First-principles data

ZrAgAl (space group P31m), neutral antisite Zr on the Al sublattice (Zr_Al), 27-atom cell, chemical potentials of the pure elements by HSE06 (remark: doubtful: it includes the strain energy of another functional's geometry) => formation energy E_f 2.46 eV
CdZn₂SeTe₂ (space group C222), neutral missing Se atom (V_Se), 24-atom cell, chemical potentials of the pure elements by HSE06 (remark: doubtful: it includes the strain energy of another functional's geometry) => formation energy E_f 3.68 eV
BaSb₂P (space group C2/m), neutral missing Ba atom (V_Ba), 32-atom cell, chemical potentials of the pure elements by PBEsol => formation energy E_f 3.79 eV
SrYPb₆ (space group Fm3̄m), neutral missing Sr atom (V_Sr), 32-atom cell, chemical potentials of the pure elements by PBEsol => formation energy E_f 1.91 eV
InGa3Se4, neutral Se vacancy (site 2 of 4) in a sheet, 32-atom cell, from the pure elements by SevenNet-0+D3(BJ) (machine-learned potential) => formation energy E_f 2.14 eV
V3Mo5N8 (space group P2/m), neutral N vacancy (site 2 of 4), 32-atom cell, from the pure elements by r2SCAN => formation energy E_f 2.35 eV
Zn2SSe (space group Cm), neutral Se interstitial, 24-atom cell, from the pure elements by LDA (remark: doubtful: it includes the strain energy of another functional's geometry) => formation energy E_f 2.38 eV
Mg₄Zn₄S₅Se₃ (space group P3m1), neutral missing Se atom (V_Se) (site 3 of 3), 48-atom cell, chemical potentials of the pure elements by r2SCAN => formation energy E_f 4.07 eV
Ru3Co5Si8 (space group R3), neutral Ru-on-Co antisite (next to 7 Si), 32-atom cell, from the pure elements by SevenNet-0 (machine-learned potential) => formation energy E_f -0.04 eV
Sc₆ZrS₈ (space group Fm3̄m), neutral native S interstitial (Sᵢ), 30-atom cell, chemical potentials of the pure elements by HSE06 (remark: doubtful: it includes the strain energy of another functional's geometry) => formation energy E_f 2.11 eV
Lu₅Ga₃O (space group Fmmm), neutral missing Lu atom (V_Lu) (4-fold site), 36-atom cell, chemical potentials of the pure elements by HSE06 (remark: doubtful: it includes the strain energy of another functional's geometry) => formation energy E_f 2.82 eV
BaPdTe (space group P6̄m2), neutral missing Te atom (V_Te) (site 2 of 2), 36-atom cell, chemical potentials of the pure elements by r2SCAN+SOC (remark: doubtful: it includes the strain energy of another functional's geometry) => formation energy E_f 4.32 eV
Fe₅NiB₆ (space group Amm2), neutral missing Fe atom (V_Fe) (site 1 of 3), 36-atom cell, chemical potentials of the pure elements by BEEF-vdW (remark: doubtful: it includes the strain energy of another functional's geometry) => formation energy E_f 1.52 eV
Co₃Si (space group Fm3̄m), neutral antisite Si on the Co sublattice (Si_Co) (next to 8 Co), in the cobalt-rich limit, using a cell of 32 atoms by SevenNet-0 (machine-learned potential) => formation energy E_f -0.44 eV
HfNi₄P₂ (space group P4₂/mnm), neutral antisite P on the Ni sublattice (P_Ni), 28-atom cell, chemical potentials of the pure elements by r2SCAN => formation energy E_f 1.63 eV
HfTi₃N₄ (space group I4/mmm), neutral missing Ti atom (V_Ti) (site 2 of 2), 32-atom cell, chemical potentials of the pure elements by MS-B86bl (remark: doubtful: it includes the strain energy of another functional's geometry) => formation energy E_f 2.75 eV
SrCaZn2As3 (space group P-1), neutral Zn-on-Ca antisite, 28-atom cell, from the pure elements by GAM (remark: doubtful: it includes the strain energy of another functional's geometry) => formation energy E_f 2.23 eV
BaGaP₂O₈ (space group C2/m), neutral native Ga interstitial (Gaᵢ), 36-atom cell, chemical potentials of the pure elements by PBEsol => formation energy E_f -5.63 eV
Ti₄CuGaN₂ (space group P6̄m2), neutral missing Ti atom (V_Ti) (site 1 of 2), 32-atom cell, chemical potentials of the pure elements by HSE06 (remark: doubtful: it includes the strain energy of another functional's geometry) => formation energy E_f 3.43 eV
Sr₂Au₂PAs (space group P6̄m2), neutral antisite P on the As sublattice (P_As), 24-atom cell, chemical potentials of the pure elements by revTPSS (remark: doubtful: it includes the strain energy of another functional's geometry) => formation energy E_f 0.03 eV
La₂Au₃AgAl₄ (space group P4̄m2), neutral missing La atom (V_La), 30-atom cell, chemical potentials of the pure elements by r2SCAN+SOC (remark: doubtful: it includes the strain energy of another functional's geometry) => formation energy E_f 4.24 eV
Bi₂InSe₄I (space group C2/m), neutral missing Se atom (V_Se) (next to 2 Bi and 1 In), 24-atom cell, chemical potentials of the pure elements by r2SCAN+SOC (remark: doubtful: it includes the strain energy of another functional's geometry) => formation energy E_f 1.93 eV
Mo₃Rh₅ (space group Amm2), neutral missing Rh atom (V_Rh) (site 2 of 3), in the rhodium-rich limit, using a cell of 32 atoms by SevenNet-l3i5 (machine-learned potential) => formation energy E_f 1.96 eV
copper(II) selenate (space group C2/c), neutral missing Cu atom (V_Cu), 36-atom cell, chemical potentials of the pure elements by r2SCAN+D4 (remark: doubtful: it includes the strain energy of another functional's geometry) => formation energy E_f 4.23 eV
RbKAlF₅ (space group Pmmm), neutral missing K atom (V_K), 32-atom cell, chemical potentials of the pure elements by PBEsol => formation energy E_f 6.61 eV
Ga₂BP₃ (space group P3m1), neutral missing P atom (V_P) (next to 1 B), 24-atom cell, chemical potentials of the pure elements by PET-OMat-S+D3(BJ) (machine-learned potential) => formation energy E_f 2.76 eV
PbSnSeTe (space group Pmm2), neutral missing Sn atom (V_Sn) (next to 4 Se and 2 Te), 32-atom cell, chemical potentials of the pure elements by PBEsol => formation energy E_f 1.21 eV
MgCu₅ (space group F4̄3m), neutral antisite Mg on the Cu sublattice (Mg_Cu) (6-fold site), in the copper-rich limit, using a cell of 48 atoms by LDA (remark: doubtful: it includes the strain energy of another functional's geometry) => formation energy E_f 0.21 eV
ScPd₁₄Au (space group P4/mmm), neutral missing Pd atom (V_Pd) (site 3 of 5), 32-atom cell, chemical potentials of the pure elements by LDA (remark: doubtful: it includes the strain energy of another functional's geometry) => formation energy E_f 1.99 eV
Ta7Nb9 (space group Pm-3m), neutral Ta vacancy (site 1 of 3), 32-atom cell, Nb-rich by PBEsol => formation energy E_f 2.65 eV
Zr₇In (space group Fm3̄m), neutral antisite Zr on the In sublattice (Zr_In), in the indium-rich limit, using a cell of 32 atoms by PET-OMAD-S (machine-learned potential) => formation energy E_f 1.52 eV
La₂Ni₄GaSi₃ (space group P4̄m2), neutral antisite Ga on the Si sublattice (Ga_Si) (4-fold site), 30-atom cell, chemical potentials of the pure elements by PBEsol => formation energy E_f 0.48 eV